Relaxed structures from a DFT study of Ir on Si's site at the Lomer edge dislocation in Si (Fd-3m)

They can include metastable forms and reference structures, such as a clean host or a free molecule. Learned potentials proposed many of the starting structures, and made any amorphous part.

The defect in the dipole's cell (IrSi559, net moment 1 μB), relaxed in r2SCAN:
560
Lattice="19.118 -19.3038 -1.9265 19.1181 19.3038 1.9234 0 0 15.3992" pbc="T T T"
Si 19.195 -17.248 -0.002
Si 21.213 -15.866 -0.002
Si 17.386 -15.842 -0.002
Si 15.89 -11.679 -0.002
Si 19.625 -11.74 -0.002
Si 23.467 -11.733 -0.002
Si 12.12 -11.56 -0.004
Si 25.447 -10.37 -0.002
Si 14.044 -10.295 -0.003
Si 17.781 -10.318 -0.001
Si 21.549 -10.346 -0.002
Si 8.273 -6.471 0
Si 12.113 -6.473 -0.001
Si 15.826 -6.309 -0.001
Si 19.53 -6.194 0
Si 23.398 -6.167 -0.001
Si 27.354 -6.038 -0.001
Si 31.279 -6.041 -0.001
Si 10.193 -5.237 0
Si 6.49 -5.021 0
Si 13.896 -5.024 -0.001
Si 17.579 -4.814 -0.002
Si 21.395 -4.808 -0.001
Si 25.292 -4.743 -0.002
Si 33.337 -4.74 -0.001
Si 29.32 -4.58 0.001
Si 9.004 -1.243 -0.001
Si 11.386 -1.244 -0.001
Si 5.409 -0.764 0
Si 14.979 -0.764 -0.002
Si 1.537 -0.708 -0.001
Si 18.858 -0.699 -0.007
Si 35.9 -0.666 -0.003
Si 22.73 -0.645 -0.036
Si 26.692 -0.588 0.008
Si 31.957 -0.544 -0.003
Si 18.847 -18.592 1.923
Si 17.576 -14.485 1.923
Si 21.392 -14.496 1.923
Si 19.528 -13.107 1.923
Si 23.394 -13.135 1.923
Si 15.824 -12.991 1.924
Si 10.188 -9.019 1.922
Si 14.046 -9.011 1.923
Si 17.781 -8.982 1.925
Si 21.55 -8.955 1.923
Si 25.449 -8.935 1.923
Si 29.313 -8.929 1.923
Si 12.12 -7.752 1.923
Si 8.261 -7.747 1.925
Si 15.891 -7.623 1.924
Si 19.626 -7.56 1.925
Si 23.469 -7.569 1.923
Si 27.377 -7.486 1.924
Si 10.195 -3.991 1.924
Si 6.584 -3.72 1.925
Si 13.806 -3.722 1.924
Si 17.394 -3.454 1.921
Si 21.227 -3.418 1.911
Si 25.174 -3.341 1.921
Si 33.464 -3.341 1.922
Si 29.327 -3.124 1.93
Si 8.506 -2.476 1.924
Si 11.884 -2.477 1.924
Si 4.986 -2.097 1.925
Si 15.404 -2.098 1.923
Si 19.204 -2.044 1.918
Si 23.077 -2 1.911
Si 35.568 -2.019 1.922
Si 27.086 -1.916 1.935
Si 31.569 -1.895 1.923
Si 7.938 1.895 1.924
Si 12.45 1.895 1.924
Si 3.936 2.022 1.924
Si 16.453 2.022 1.922
Si 20.313 2.057 1.917
Si 24.106 2.088 1.864
Si 34.517 2.1 1.921
Si 27.619 2.471 1.917
Si 30.997 2.479 1.921
Si 10.193 3.11 1.924
Si 6.042 3.343 1.924
Si 14.345 3.342 1.924
Si 18.294 3.438 1.921
Si 22.123 3.462 1.904
Si 25.698 3.716 1.914
Si 32.92 3.723 1.921
Si 29.305 3.989 1.92
Si 8.256 7.483 1.924
Si 12.13 7.482 1.924
Si 16.036 7.571 1.926
Si 19.87 7.574 1.932
Si 23.611 7.628 1.925
Si 27.368 7.736 1.917
Si 10.194 8.925 1.925
Si 14.056 8.934 1.925
Si 17.948 8.964 1.929
Si 21.72 8.988 1.924
Si 25.454 9.013 1.923
Si 29.302 9.003 1.918
Si 23.68 12.996 1.924
Si 16.111 13.138 1.925
Si 19.975 13.111 1.925
Si 18.111 14.499 1.924
Si 21.927 14.489 1.924
Si 19.196 -17.249 3.848
Si 21.213 -15.866 3.848
Si 17.387 -15.842 3.848
Si 15.892 -11.679 3.85
Si 19.626 -11.739 3.848
Si 23.467 -11.733 3.848
Si 12.123 -11.559 3.849
Si 25.448 -10.37 3.848
Si 14.046 -10.294 3.849
Si 21.549 -10.345 3.848
Si 8.274 -6.471 3.849
Si 12.112 -6.477 3.849
Si 15.827 -6.308 3.848
Si 19.536 -6.183 3.844
Si 23.398 -6.163 3.847
Si 27.353 -6.037 3.848
Si 10.195 -5.237 3.849
Si 6.491 -5.022 3.849
Si 13.896 -5.026 3.849
Si 17.58 -4.811 3.847
Si 21.404 -4.792 3.842
Si 25.291 -4.739 3.847
Si 33.336 -4.738 3.848
Si 9.004 -1.243 3.849
Si 11.386 -1.244 3.849
Si 5.41 -0.764 3.849
Si 14.979 -0.764 3.848
Si 1.538 -0.708 3.849
Si 18.853 -0.706 3.846
Si 22.727 -0.661 3.842
Si 35.901 -0.665 3.847
Si 26.67 -0.55 3.844
Si 31.96 -0.543 3.847
Si 7.545 0.545 3.849
Si 12.844 0.545 3.849
Si 3.602 0.669 3.849
Si 16.787 0.669 3.847
Si 20.662 0.716 3.844
Si 24.537 0.767 3.828
Si 34.094 0.768 3.847
Si 28.12 1.245 3.846
Si 30.502 1.246 3.847
Si 10.194 4.571 3.849
Si 6.168 4.741 3.849
Si 14.22 4.739 3.849
Si 18.114 4.806 3.848
Si 21.932 4.81 3.841
Si 25.603 5.015 3.843
Si 33.014 5.024 3.847
Si 29.308 5.235 3.846
Si 8.231 6.035 3.849
Si 12.156 6.034 3.849
Si 16.112 6.166 3.849
Si 19.979 6.193 3.847
Si 23.68 6.309 3.845
Si 27.386 6.467 3.845
Si 31.229 6.471 3.846
Si 21.723 10.322 3.85
Si 25.456 10.295 3.849
Si 19.878 11.743 3.85
Si 23.612 11.682 3.848
Si 22.117 15.846 3.848
Si 18.291 15.87 3.849
Si 20.308 17.252 3.848
Si 17.782 -10.316 3.85
Si 31.279 -6.041 3.851
Si 29.32 -4.581 3.852
Si 14.058 10.367 3.85
Si 17.953 10.351 3.853
Si 16.035 11.737 3.851
Si 12.133 11.817 3.851
Si 18.847 -18.592 5.773
Si 17.576 -14.486 5.773
Si 21.392 -14.496 5.773
Si 19.528 -13.107 5.773
Si 23.394 -13.136 5.772
Si 15.823 -12.993 5.774
Si 10.188 -9.018 5.777
Si 14.048 -9.01 5.774
Si 17.786 -8.976 5.773
Si 21.551 -8.952 5.773
Si 25.448 -8.933 5.773
Si 29.313 -8.929 5.772
Si 12.121 -7.751 5.775
Si 8.262 -7.746 5.774
Si 15.892 -7.62 5.774
Si 19.632 -7.55 5.773
Si 23.469 -7.566 5.773
Si 27.376 -7.484 5.772
Si 10.195 -3.991 5.774
Si 6.584 -3.72 5.774
Si 13.806 -3.722 5.773
Si 17.392 -3.456 5.773
Si 21.222 -3.426 5.773
Si 25.167 -3.341 5.772
Si 33.463 -3.341 5.772
Si 29.317 -3.113 5.773
Si 8.506 -2.476 5.773
Si 11.884 -2.477 5.774
Si 4.986 -2.098 5.774
Si 15.403 -2.098 5.773
Si 19.201 -2.048 5.773
Si 23.067 -2.013 5.773
Si 35.568 -2.019 5.772
Si 27.061 -1.894 5.773
Si 31.567 -1.894 5.772
Si 7.938 1.895 5.774
Si 12.45 1.895 5.774
Si 3.936 2.022 5.774
Si 16.453 2.021 5.774
Si 20.313 2.055 5.773
Si 24.109 2.097 5.773
Si 34.518 2.101 5.772
Si 27.622 2.476 5.772
Si 31 2.478 5.772
Si 10.194 3.11 5.774
Si 6.043 3.343 5.774
Si 14.346 3.342 5.774
Si 18.294 3.437 5.774
Si 22.123 3.461 5.773
Si 25.701 3.722 5.773
Si 32.921 3.723 5.772
Si 29.31 3.992 5.772
Si 8.257 7.482 5.774
Si 12.131 7.481 5.774
Si 16.039 7.567 5.774
Si 19.881 7.559 5.773
Si 23.612 7.619 5.773
Si 27.375 7.74 5.773
Si 10.194 8.924 5.774
Si 14.059 8.931 5.774
Si 17.956 8.955 5.774
Si 21.723 8.983 5.773
Si 25.455 9.008 5.773
Si 29.307 9.007 5.773
Si 23.681 12.996 5.773
Si 16.109 13.141 5.774
Si 19.975 13.111 5.773
Si 18.111 14.5 5.773
Si 21.928 14.489 5.773
Si 19.195 -17.249 7.698
Si 21.213 -15.867 7.698
Si 17.386 -15.842 7.698
Si 15.891 -11.678 7.697
Si 19.625 -11.739 7.698
Si 23.467 -11.733 7.697
Si 12.12 -11.56 7.701
Si 25.447 -10.37 7.697
Si 14.044 -10.295 7.699
Si 17.781 -10.316 7.696
Si 21.549 -10.345 7.697
Si 8.273 -6.471 7.699
Si 12.114 -6.473 7.698
Si 15.828 -6.307 7.699
Si 19.537 -6.183 7.701
Si 23.398 -6.163 7.698
Si 27.353 -6.036 7.697
Si 31.279 -6.041 7.694
Si 10.194 -5.237 7.699
Si 6.49 -5.021 7.699
Si 13.898 -5.023 7.699
Si 17.581 -4.811 7.699
Si 21.404 -4.791 7.703
Si 25.291 -4.738 7.698
Si 33.337 -4.74 7.696
Si 29.32 -4.58 7.693
Si 9.004 -1.243 7.699
Si 11.386 -1.244 7.699
Si 5.41 -0.765 7.699
Si 14.979 -0.765 7.698
Si 1.538 -0.708 7.699
Si 18.853 -0.706 7.7
Si 22.727 -0.66 7.704
Si 35.901 -0.666 7.697
Si 26.67 -0.55 7.702
Si 31.96 -0.544 7.697
Si 7.545 0.545 7.699
Si 12.844 0.545 7.699
Si 3.602 0.669 7.699
Si 16.787 0.669 7.699
Si 20.662 0.716 7.702
Si 24.537 0.767 7.719
Si 34.094 0.767 7.696
Si 28.12 1.245 7.698
Si 30.502 1.246 7.698
Si 10.194 4.571 7.699
Si 6.168 4.74 7.699
Si 14.22 4.739 7.699
Si 18.114 4.806 7.7
Si 21.932 4.81 7.706
Si 25.603 5.016 7.702
Si 33.013 5.024 7.698
Si 29.308 5.235 7.699
Si 8.231 6.034 7.699
Si 12.156 6.033 7.699
Si 16.112 6.166 7.699
Si 19.979 6.193 7.7
Si 23.679 6.309 7.7
Si 27.386 6.467 7.701
Si 31.228 6.471 7.698
Si 21.723 10.322 7.696
Si 25.456 10.295 7.696
Si 14.06 10.366 7.698
Si 17.953 10.352 7.694
Si 16.035 11.737 7.696
Si 19.878 11.743 7.697
Si 23.612 11.683 7.697
Si 12.135 11.814 7.699
Si 22.117 15.846 7.698
Si 18.291 15.87 7.698
Si 20.308 17.252 7.698
Si 18.845 -18.593 9.623
Si 17.573 -14.486 9.623
Si 21.391 -14.496 9.622
Si 19.527 -13.107 9.623
Si 23.393 -13.136 9.622
Si 15.821 -12.991 9.623
Si 10.19 -9.013 9.624
Si 14.048 -9.009 9.623
Si 17.782 -8.982 9.622
Si 21.55 -8.954 9.622
Si 25.449 -8.935 9.622
Si 29.313 -8.929 9.622
Si 8.261 -7.745 9.624
Si 12.123 -7.748 9.623
Si 15.892 -7.621 9.623
Si 19.627 -7.56 9.621
Si 23.469 -7.569 9.622
Si 27.377 -7.485 9.621
Si 10.195 -3.991 9.624
Si 6.583 -3.72 9.624
Si 13.807 -3.721 9.624
Si 17.395 -3.454 9.625
Si 21.228 -3.418 9.635
Si 25.174 -3.34 9.624
Si 33.464 -3.342 9.622
Si 29.327 -3.124 9.615
Si 8.506 -2.477 9.623
Si 11.884 -2.477 9.624
Si 4.986 -2.098 9.624
Si 15.404 -2.097 9.624
Si 19.204 -2.044 9.629
Si 23.077 -2 9.635
Si 35.568 -2.019 9.622
Si 27.085 -1.914 9.612
Si 31.57 -1.896 9.621
Si 7.938 1.895 9.624
Si 12.45 1.895 9.624
Si 3.936 2.022 9.624
Si 16.453 2.022 9.625
Si 20.313 2.057 9.629
Si 34.517 2.1 9.622
Si 27.619 2.471 9.628
Si 30.997 2.478 9.624
Si 10.193 3.11 9.624
Si 6.042 3.343 9.624
Si 14.345 3.342 9.624
Si 18.294 3.438 9.626
Si 22.123 3.462 9.642
Si 25.698 3.716 9.631
Si 32.92 3.723 9.623
Si 29.305 3.989 9.625
Si 8.256 7.482 9.623
Si 12.13 7.482 9.623
Si 16.036 7.57 9.623
Si 19.87 7.575 9.614
Si 23.611 7.629 9.62
Si 27.368 7.737 9.628
Si 10.193 8.925 9.623
Si 14.057 8.932 9.623
Si 17.948 8.965 9.618
Si 21.72 8.988 9.621
Si 25.454 9.013 9.622
Si 29.303 9.003 9.627
Si 23.681 12.996 9.622
Si 16.111 13.138 9.622
Si 19.975 13.111 9.622
Si 18.111 14.499 9.623
Si 21.927 14.489 9.622
Si 24.107 2.089 9.683
Si 19.19 -17.248 11.548
Si 21.21 -15.866 11.547
Si 17.379 -15.842 11.547
Si 15.891 -11.679 11.548
Si 19.625 -11.739 11.547
Si 23.467 -11.733 11.547
Si 12.121 -11.557 11.548
Si 25.448 -10.37 11.547
Si 14.046 -10.293 11.548
Si 17.781 -10.317 11.547
Si 21.549 -10.345 11.547
Si 8.273 -6.471 11.549
Si 12.113 -6.473 11.548
Si 15.826 -6.308 11.548
Si 19.53 -6.194 11.545
Si 23.398 -6.167 11.546
Si 27.354 -6.038 11.546
Si 31.278 -6.041 11.546
Si 10.193 -5.237 11.549
Si 6.49 -5.021 11.549
Si 13.896 -5.024 11.549
Si 17.579 -4.814 11.548
Si 21.395 -4.808 11.546
Si 25.292 -4.743 11.547
Si 33.337 -4.74 11.547
Si 29.32 -4.58 11.545
Si 9.004 -1.243 11.548
Si 11.386 -1.244 11.549
Si 5.409 -0.765 11.549
Si 14.98 -0.763 11.549
Si 1.537 -0.709 11.549
Si 35.9 -0.666 11.547
Si 26.691 -0.586 11.539
Si 31.957 -0.545 11.548
Si 7.545 0.545 11.549
Si 12.844 0.545 11.549
Si 3.601 0.668 11.549
Si 34.091 0.766 11.546
Si 28.119 1.227 11.546
Si 30.498 1.244 11.548
Si 10.192 4.572 11.549
Si 6.167 4.741 11.549
Si 14.217 4.74 11.549
Si 18.107 4.813 11.548
Si 21.902 4.849 11.542
Si 33.01 5.025 11.547
Si 29.299 5.234 11.55
Si 8.23 6.035 11.549
Si 12.154 6.034 11.549
Si 16.106 6.169 11.548
Si 19.955 6.22 11.54
Si 23.67 6.318 11.546
Si 31.222 6.469 11.55
Si 21.722 10.324 11.547
Si 25.455 10.297 11.547
Si 14.058 10.368 11.548
Si 17.953 10.351 11.547
Si 16.036 11.736 11.548
Si 19.877 11.744 11.547
Si 23.611 11.684 11.547
Si 12.133 11.817 11.547
Si 22.117 15.845 11.548
Si 18.291 15.869 11.548
Si 20.308 17.252 11.548
Si 18.858 -0.699 11.554
Si 22.729 -0.644 11.583
Si 16.788 0.67 11.55
Si 20.666 0.726 11.562
Si 24.591 0.743 11.639
Si 25.582 5.007 11.56
Si 27.373 6.46 11.558
Si 18.845 -18.592 13.473
Si 17.573 -14.486 13.472
Si 21.391 -14.496 13.472
Si 19.527 -13.107 13.472
Si 23.393 -13.136 13.472
Si 15.821 -12.992 13.473
Si 10.19 -9.014 13.474
Si 14.048 -9.009 13.473
Si 17.783 -8.981 13.473
Si 21.551 -8.954 13.472
Si 25.449 -8.935 13.472
Si 29.313 -8.929 13.472
Si 8.261 -7.745 13.474
Si 12.123 -7.748 13.474
Si 15.892 -7.622 13.473
Si 19.628 -7.559 13.472
Si 23.47 -7.569 13.472
Si 27.377 -7.485 13.472
Si 10.194 -3.992 13.474
Si 6.583 -3.72 13.474
Si 13.805 -3.722 13.474
Si 17.391 -3.457 13.473
Si 21.214 -3.443 13.472
Si 25.172 -3.348 13.472
Si 33.463 -3.343 13.472
Si 29.324 -3.126 13.472
Si 8.505 -2.476 13.473
Si 11.883 -2.478 13.474
Si 4.985 -2.098 13.474
Si 15.402 -2.098 13.473
Si 19.201 -2.051 13.473
Si 23.056 -2.039 13.473
Si 35.568 -2.02 13.472
Si 27.082 -1.918 13.473
Si 31.568 -1.898 13.472
Si 7.937 1.895 13.474
Si 12.451 1.896 13.474
Si 3.934 2.022 13.474
Si 16.458 2.026 13.473
Si 20.343 2.092 13.473
Ir 24.031 2.058 13.476
Si 34.506 2.101 13.471
Si 27.582 2.445 13.472
Si 30.977 2.486 13.472
Si 10.193 3.11 13.474
Si 6.041 3.343 13.473
Si 14.347 3.343 13.474
Si 18.297 3.446 13.473
Si 22.15 3.525 13.471
Si 25.607 3.648 13.472
Si 32.906 3.725 13.471
Si 29.266 3.986 13.472
Si 8.256 7.483 13.473
Si 12.13 7.482 13.473
Si 16.036 7.571 13.474
Si 19.872 7.574 13.473
Si 23.609 7.629 13.472
Si 27.373 7.747 13.472
Si 10.193 8.925 13.473
Si 14.056 8.934 13.473
Si 17.95 8.964 13.473
Si 21.72 8.99 13.472
Si 25.452 9.014 13.472
Si 29.307 9.01 13.472
Si 23.68 12.996 13.472
Si 16.111 13.138 13.473
Si 19.975 13.111 13.473
Si 18.111 14.499 13.473
Si 21.927 14.489 13.473
Si 24.593 0.739 15.31
Si 7.545 0.545 15.399
Si 12.844 0.545 15.398
Si 3.601 0.669 15.399
Si 16.788 0.67 15.396
Si 20.667 0.726 15.384
Si 34.091 0.766 15.396
Si 28.119 1.227 15.397
Si 30.498 1.245 15.396
Si 10.192 4.572 15.398
Si 6.167 4.741 15.398
Si 14.217 4.741 15.398
Si 18.108 4.813 15.398
Si 21.903 4.847 15.402
Si 25.582 5.006 15.384
Si 33.01 5.025 15.396
Si 29.299 5.234 15.394
Si 8.23 6.035 15.398
Si 12.154 6.034 15.398
Si 16.106 6.17 15.399
Si 19.956 6.219 15.405
Si 23.67 6.318 15.398
Si 27.373 6.459 15.386
Si 31.222 6.469 15.393
Si 21.722 10.324 15.398
Si 25.455 10.297 15.398
Si 14.058 10.368 15.399
Si 17.953 10.351 15.4
Si 16.036 11.736 15.399
Si 19.877 11.744 15.399
Si 23.611 11.684 15.398
Si 12.133 11.817 15.399
Si 22.116 15.845 15.398
Si 18.291 15.869 15.398
Si 20.307 17.251 15.398
